When CsTl3(CO3)Cl2 (Pm) is calculated with r2SCAN+rVV10, the calculated minimum vertical gap between the valence and conduction bands is 3.22 eV.
When RbBi3F10 (Fm-3m) is calculated with r²SCAN, the calculated minimum vertical gap between the valence and conduction bands is 5.17 eV.
We ran HSE06 on K2NaAlH5 (C2/m) and found that its calculated minimum vertical gap between the valence and conduction bands is 0.74 eV.
We ran HSE06 on NaCu3Te2 (R-3m) and found that its calculated minimum vertical gap between the valence and conduction bands is 1.14 eV.
When AgZn2AlTe4 (I-42m) is calculated with HSEsol, the calculated minimum vertical gap between the valence and conduction bands is 2.02 eV, the calculated density is 5.58 g/cm3 and the energy above the lowest-energy combination of other phases is 4 meV per atom.
We ran HSE06 on KNaO (P4/nmm) and found that its calculated minimum vertical gap between the valence and conduction bands is 3.94 eV.
We ran HSE06 on LaHfSbO6 (P-6c2) and found that its calculated minimum vertical gap between the valence and conduction bands is 5.22 eV.
When RbMnBr3 (Cmcm) is calculated with r2SCAN+U, the calculated minimum vertical gap between the valence and conduction bands is 3.95 eV.
When Cu6NbVSe8 (P-42m) is calculated with HSE06, the calculated minimum vertical gap between the valence and conduction bands is 2.10 eV.
When Fr3Sb2Cl9 (P-6m2) is calculated with r2SCAN+rVV10, the calculated minimum vertical gap between the valence and conduction bands is 3.49 eV.
When ZnBeO2 (Pmc21) is calculated with GGA-PBE, the calculated minimum vertical gap between the valence and conduction bands is 2.51 eV.
Measurements on SnO (P4/nmm) find a smallest direct gap of 2.5 eV. We ran HSE06 on SnO (R3c) and found that its calculated minimum vertical gap between the valence and conduction bands is 2.45 eV.
We ran HSE06 on CsSnI3 (C2/m) and found that its calculated minimum vertical gap between the valence and conduction bands is 3.07 eV.
We ran r2SCAN+U on NiMn2O4 (Cmc21) and found that its calculated minimum vertical gap between the valence and conduction bands is 0.77 eV.
Experiment gives CoF3 (phase not stated) a density of 3.88 g/cm³ (hexagonal crystals). When CoF3 (C2221) is calculated with r2SCANh, the calculated minimum vertical gap between the valence and conduction bands is 3.07 eV and the calculated density is 4.29 g/cm3.
As measured, SrCaSiO4 (α'L, Pna21) has a density of 3.946 g/cm³ (X-ray density). When SrCaSiO4 (P21/c) is calculated with HSE06, the calculated minimum vertical gap between the valence and conduction bands is 6.22 eV, the calculated density is 3.98 g/cm3 and the energy above the lowest-energy combination of other phases is 22 meV per atom.
We ran HSE06 on BaAg2PbS4 (I222) and found that its calculated minimum vertical gap between the valence and conduction bands is 1.04 eV, its calculated density is 5.43 g/cm3 and its energy above the lowest-energy combination of other phases is 66 meV per atom.
We ran HSE06 on CsZn2PS (I4mm) and found that its calculated minimum vertical gap between the valence and conduction bands is 2.64 eV.
When SrCa2BiN (P4/mmm) is calculated with r²SCAN, the calculated minimum vertical gap between the valence and conduction bands is 0.51 eV.
In the lab, LiBaF3 (Pm-3m) shows a band gap of 9.8 eV. When LiBaF3 (P63/mmc) is calculated with HSE06, the calculated minimum vertical gap between the valence and conduction bands is 9.00 eV.
When CsRb2AuGe4 (Pmmn) is calculated with r2SCAN+rVV10, the calculated minimum vertical gap between the valence and conduction bands is 1.25 eV.
We ran r²SCAN on K3V(O2)4 (I-42m) and found that its calculated minimum vertical gap between the valence and conduction bands is 1.64 eV.
We ran r2SCAN+U on Cs6V2Cl7F5 (P4/mmm) and found that its calculated minimum vertical gap between the valence and conduction bands is 1.74 eV.
We ran r²SCAN on Cs2NaTiF6 (Fm-3m) and found that its calculated minimum vertical gap between the valence and conduction bands is 0.94 eV.